| compound | case | method | remark | activation barrier (from the adsorbed state) [eV] | transition-state energy (relative to the separated reactants) [eV] | reverse barrier [eV] | overall barrier (largest rise from any state to a later one) [eV] |
|---|---|---|---|---|---|---|---|
| clean monoclinic ZrO₂(001) surface | etch step CF4(g) → CF3 (on 1 O and 1 Zr) + F (on 2 Zr) (CF4 breaking its C-F bond), in-plane cell area of 1.07 nm² | r2SCAN+rVV10 | not checked against measurements; the surface is metastable, as it has a lower form | 1.53 | 1.16 | 4.35 | 1.53 |